{"formula": "rhombohedral Cu2PtLa", "sg": "R3m, #160", "xc": "DFT (r2SCAN)", "electronic density of states near the Fermi level (within about 0.4 eV) [states/eV per atom]": 0.417}
{"formula": "monoclinic Ge2Po2TeS", "sg": "Pm, #6", "case": "1/1 SL", "xc": "OFR2", "electronic density of states near the Fermi level (within about 0.4 eV) [states/eV per atom]": 0.292}
{"formula": "hexagonal AgHf2N", "sg": "P63/mmc, #194", "xc": "DFT (PBEsol)", "electronic density of states near the Fermi level (within about 0.4 eV) [states/eV per atom]": 0.519}
{"formula": "tetragonal GaAlOs8", "sg": "P4/m, #83", "case": "1/1 SL", "xc": "optB86b-vdW", "electronic density of states near the Fermi level (within about 0.4 eV) [states/eV per atom]": 0.966}
{"formula": "Y2Ag2SiGe", "sg": "P-6m2", "case": "1 + 1 superlattice", "xc": "HISS", "electronic density of states near the Fermi level (within about 0.4 eV) [states/eV per atom]": 0.220}
{"formula": "monoclinic ScZrLaSi", "sg": "C2/m, #12", "case": "2/2 SL", "xc": "hybrid DFT (HSE06)", "electronic density of states near the Fermi level (within about 0.4 eV) [states/eV per atom]": 0.879}
{"formula": "pyrite iridium(IV) oxide", "xc": "DFT (PBEsol)", "electronic density of states near the Fermi level (within about 0.4 eV) [states/eV per atom]": 0.615}
{"formula": "orthorhombic Ir7CoFe4", "sg": "Cmmm, #65", "xc": "DFT (r2SCAN)", "remark": "not the ground state", "electronic density of states near the Fermi level (within about 0.4 eV) [states/eV per atom]": 1.002, "near-E_F spin polarization [%]": -8.50, "largest local magnetic moment (spin contribution) [μ_B]": 3.104}
{"formula": "AgNi", "sg": "Cmmm", "xc": "DFT (PBEsol)", "electronic density of states near the Fermi level (within about 0.4 eV) [states/eV per atom]": 1.175, "near-E_F spin polarization [%]": -38.06, "largest local magnetic moment (spin contribution) [μ_B]": 0.388}
{"formula": "FeCoRuGe", "sg": "P3m1", "case": "3 + 3 superlattice", "xc": "DFT (r2SCAN)", "electronic density of states near the Fermi level (within about 0.4 eV) [states/eV per atom]": 0.317, "near-E_F spin polarization [%]": 54.67, "G_VRH [GPa]": 99.59, "Young's modulus (Voigt–Reuss–Hill average) [GPa]": 260.3, "largest local magnetic moment (spin contribution) [μ_B]": 3.200, "Poisson's ratio (Voigt–Reuss–Hill average)": 0.307}
{"formula": "orthorhombic PtIrCe2Si2", "sg": "Imm2, #44", "case": "1/1 SL", "xc": "DFT (r2SCAN)", "electronic density of states near the Fermi level (within about 0.4 eV) [states/eV per atom]": 2.270}
{"formula": "orthorhombic CuMoNbTi", "sg": "Pmmm, #47", "case": "1/1 SL", "xc": "WC", "electronic density of states near the Fermi level (within about 0.4 eV) [states/eV per atom]": 0.888}